Calculated properties

NiZnInBi (P3m1), +1.5% equibiaxial strain in (0001), other strain components zero by PBEsol -> mean distance to the nearest neighbour 2.577 Å, shortest distance from Bi to its first shell of neighbours 2.727 Å, longest distance from Bi to its first shell of neighbours 3.266 Å